DFT results

GGA-PBEsol predicts that Sn₆S₂PoTe₃ (space group #12) has an E_form of -0.29 eV atom⁻¹.
WC predicts that Co3Ni (space group P-6m2) has a net magnetization of 1.37 μB per atom.
MVS predicts that TiMnIrSn (space group #216) has a calculated minimum direct energy gap of 0.436 eV.
GGA-PBEsol gives Cs₂AgAuSe₂ (space group #187) (in the Cs₂AgAuTe₂ lattice) a ⟨d_NN⟩ of 3.116 Å and an average nearest-neighbor distance at the 3-coordinate Se site of 2.730 Å.
GGA-PBEsol gives NbW (space group I41/amd) a calculated band gap of 0.00 eV.
r²SCAN gives Mn₄CoAl₅ (space group #123) ((001)-plane biaxial strain: +1%, cell clamped out of plane) a net magnetization of 1.07 μB per atom.
GGA-PBEsol predicts that Ga₂In₄P₅As (space group #156) has a ρ of 4.765 g/cm3, a ⟨d_NN⟩ of 2.469 Å, a lattice parameter a of 4.077 Å, a c of 20.06 Å and an average nearest-neighbor distance at the 4-coordinate In site of 2.533 Å.
GGA-PBEsol predicts that Fe₇Pd₉ (space group #139) (ε_biax = +0.5% in the (110) plane) (remark: not the ground state) has a V/N of 13.5 A^3/atom.
r²SCAN gives PtAu₃Pd₃Al (space group #15) a Debye characteristic temperature from elastic data of 229.4 K.
AM05 gives Al₂Ga₃N₃As₂ (space group #5) a CBM effective mass of 0.12 m_0.
r²SCAN gives AuNiF₆ (space group #147) (remark: doubtful) a relative energy vs. R3̄ ordering of 6.771 meV/atom.
vdW-DF-cx predicts that Cs₂SnCl₆ (space group #139) (initial space group P21/c) (remark: doubtful: it includes the strain energy of another functional's geometry) has an E_form of -1.73 eV atom⁻¹.
DD-r2SCANH gives RbGaAsH (space group #186) a calculated band gap of 1.95 eV.
PBEsol+DMFT predicts that NbCo₃NiAg (space group #9) has a largest local d moment surviving at long times in the paramagnet of 0.436 μ_B, an instantaneous d-shell moment (maximum over sites) of 1.760 μ_B and an effective mass enhancement of 1.679.
HISS+SOC gives PbSeS (space group #127) a V/N of 25.1 A^3/atom.
DFT-LDA predicts that Hg₆S₂SeTe₃ (space group #12) (remark: doubtful: it includes the strain energy of another functional's geometry) has an E_form of -0.07 eV atom⁻¹.
WC gives LiSmAu₂P₂ (space group #164) an average DOS within approximately ±0.2 eV of the Fermi level of 1.395 states/eV per atom, a spin polarization ratio near the Fermi energy of 85.45 % and a maximum atom-resolved spin moment of 5.457 μ_B.
GGA-PBEsol gives RuTi₂O₆ (space group #149) an E_form of -2.37 eV atom⁻¹.
r2SCAN+D3(BJ) predicts that C₆H₅I₂N (space group #19) ((010)-plane biaxial strain: +2%, cell clamped out of plane) has a CBM effective mass of 1.76 m_0.
DFT-LDA predicts that Nb2SnS6 (space group C2/m) has a calculated band gap of 0.00 eV.
PET-OMat-S (machine-learned potential) gives Mg₂Cd₂ZnTe₅ (space group #44) a G_H of 14.00 GPa, a Hill Young's modulus E_H of 37.17 GPa, a Poisson's ratio (Hill) of 0.328, a longitudinal wave speed c_L in a polycrystal of 3.394 km s⁻¹, a S-wave velocity of the polycrystalline material of 1.718 km s⁻¹ and a Debye characteristic temperature from elastic data of 176.7 K.
HSE predicts that Sn₂Mg₂SSe₃ (space group #156) (in the Pb₂Mg₂SSe₃ lattice) has a calculated minimum direct energy gap of 1.913 eV.
GGA-PBEsol predicts that Y₃In₂N₅ (space group #71) has a Debye characteristic temperature from elastic data of 535.8 K.
MACE-MPA-0 (machine-learned potential) gives EuSnSeTe (space group #119) (remark: without LO-TO splitting) a highest optical phonon frequency at Γ of 149 cm^-1.